DFT results

| Crystal | Space group | Theory | Result | expt. |
|---|---|---|---|---|
| tetragonal mercury indium sulfide | P-42c | hybrid DFT (HSE06) | calculated bandgap energy 2.1 eV | HgIn2S4 (spinel, Fd-3m): band gap = 2.0 eV (300 K, direct, optical) |
| monoclinic CoAuSe₂Br₄ | Cc | r2SCAN+rVV10 | cell volume per atom 27 Å3/atom | - |